HSE06 hybrid DFT run on wurtzite gallium mononitride, Be_i-Fe_Ga, global-minimum configuration found for each charge state (remark: not checked against measurements) finished: minimum principal component of the elastic dipole tensor for q = 0 (positive = expansive) = 8.4 eV, P_2 (q = 0), elastic dipole tensor eigenvalue with P_1 ≤ P_2 ≤ P_3 (positive for expansion) = 13.3 eV, largest principal value of the elastic dipole tensor in charge state 0 (positive for lattice expansion) = 17.4 eV
r2SCAN meta-GGA run on zinc-blende ZnS [F-43m], Vac_Zn-In_Zn, in the lowest-energy configuration along its migration path (remark: a rival form or path lies close; not checked against measurements) finished: minimum principal component of the elastic dipole tensor, charge state -1, Fermi level at the valence band maximum (positive for expansion) = 0.0 eV, second-largest principal value of the elastic dipole tensor P_ij at q = -1 with the Fermi level at the valence band edge (positive sign for expansion) = 0.5 eV, maximum principal elastic dipole, charge -1, E_F − E_VBM = 0 (positive for expansion) = 0.8 eV
r2SCAN meta-GGA run on α-quartz silicon(IV) oxide [P3221], H_i-Vac_Si, global-minimum configuration found for each charge state (remark: depends on the cell's size; not checked against measurements) finished: minimum principal component of the elastic dipole tensor, charge state -1, Fermi level at the valence band maximum (positive for expansion) = -23.2 eV, second-largest principal value of the elastic dipole tensor P_ij at q = -1 with the Fermi level at the valence band edge (positive sign for expansion) = -6.0 eV, maximum principal elastic dipole, charge -1, E_F − E_VBM = 0 (positive for expansion) = 4.7 eV
HSE06 hybrid DFT run on wurtzite zinc monoxide [P63mc], In_Zn-Cu_Zn, global-minimum configuration found for each charge state (remark: not checked against measurements) finished: minimum principal component of the elastic dipole tensor, charge state +1, Fermi level at the valence band maximum (positive for expansion) = 4.8 eV, second-largest principal value of the elastic dipole tensor P_ij at q = +1 with the Fermi level at the valence band edge (positive sign for expansion) = 7.7 eV, maximum principal elastic dipole, charge +1, E_F − E_VBM = 0 (positive for expansion) = 9.8 eV
HSE06 hybrid DFT run on cubic yttrium sesquioxide [Ia-3], F_O-Ca_Y, global-minimum configuration found for each charge state (remark: the supercell may bias an open shell's anisotropy; not checked against measurements) finished: minimum principal component of the elastic dipole tensor, charge state +1, Fermi level at the valence band maximum (positive for expansion) = 2.8 eV, second-largest principal value of the elastic dipole tensor P_ij at q = +1 with the Fermi level at the valence band edge (positive sign for expansion) = 4.1 eV, maximum principal elastic dipole, charge +1, E_F − E_VBM = 0 (positive for expansion) = 5.1 eV
r2SCAN meta-GGA run on wurtzite aluminium nitride [P63mc], Mg_Al-Ca_Al, global-minimum configuration found for each charge state (remark: the spin is unsure; not checked against measurements) finished: minimum principal component of the elastic dipole tensor, charge state +1, Fermi level at the valence band maximum (positive for expansion) = 20.4 eV, second-largest principal value of the elastic dipole tensor P_ij at q = +1 with the Fermi level at the valence band edge (positive sign for expansion) = 22.6 eV, maximum principal elastic dipole, charge +1, E_F − E_VBM = 0 (positive for expansion) = 23.5 eV
HSE06 hybrid DFT run on periclase (magnesium monoxide), Ga_Mg-B_Mg, global-minimum configuration found for each charge state (remark: not checked against measurements) finished: minimum principal component of the elastic dipole tensor, charge state +2, Fermi level at the valence band maximum (positive for expansion) = -0.2 eV, second-largest principal value of the elastic dipole tensor P_ij at q = +2 with the Fermi level at the valence band edge (positive sign for expansion) = 1.6 eV, maximum principal elastic dipole, charge +2, E_F − E_VBM = 0 (positive for expansion) = 7.5 eV
r2SCAN meta-GGA run on monoclinic HfO2 [P21/c], Mg on Hf's site next to S on O's site, in its lowest form at each charge (remark: not checked against measurements) finished: minimum principal component of the elastic dipole tensor for q = 0 (positive = expansive) = 2.1 eV, P_2 (q = 0), elastic dipole tensor eigenvalue with P_1 ≤ P_2 ≤ P_3 (positive for expansion) = 8.3 eV, largest principal value of the elastic dipole tensor in charge state 0 (positive for lattice expansion) = 19.9 eV
r2SCAN meta-GGA run on beta-Si3N4 [P63/m], B on Si's site next to Hf on Si's site, in its lowest form at each charge (remark: not checked against measurements) finished: minimum principal component of the elastic dipole tensor, charge state -1, Fermi level at the valence band maximum (positive for expansion) = 0.5 eV, second-largest principal value of the elastic dipole tensor P_ij at q = -1 with the Fermi level at the valence band edge (positive sign for expansion) = 11.2 eV, maximum principal elastic dipole, charge -1, E_F − E_VBM = 0 (positive for expansion) = 12.2 eV
r2SCAN meta-GGA run on rutile germanium(IV) oxide, Ga_Ge-F_O, global-minimum configuration found for each charge state (remark: not checked against measurements) finished: minimum principal component of the elastic dipole tensor for q = 0 (positive = expansive) = 1.7 eV, P_2 (q = 0), elastic dipole tensor eigenvalue with P_1 ≤ P_2 ≤ P_3 (positive for expansion) = 6.1 eV, largest principal value of the elastic dipole tensor in charge state 0 (positive for lattice expansion) = 8.8 eV
DD-r2SCAN run on hexagonal La2O3 [P-3m1], Y on La's site next to Zr on La's site, in its lowest form at each charge (remark: not checked against measurements) finished: minimum principal component of the elastic dipole tensor, charge state +1, Fermi level at the valence band maximum (positive for expansion) = -14.7 eV, second-largest principal value of the elastic dipole tensor P_ij at q = +1 with the Fermi level at the valence band edge (positive sign for expansion) = -13.6 eV, maximum principal elastic dipole, charge +1, E_F − E_VBM = 0 (positive for expansion) = -4.0 eV
r2SCAN meta-GGA run on diamond cubic elemental silicon, C_i-Te_Si, global-minimum configuration found for each charge state finished: minimum principal component of the elastic dipole tensor, charge state +2, Fermi level at the valence band maximum (positive for expansion) = 3.9 eV, second-largest principal value of the elastic dipole tensor P_ij at q = +2 with the Fermi level at the valence band edge (positive sign for expansion) = 11.1 eV, maximum principal elastic dipole, charge +2, E_F − E_VBM = 0 (positive for expansion) = 20.7 eV